We ran PBE on ScAlN2 (C2/m) and found that its shortest distance from Al to another atom is 2.057 Å.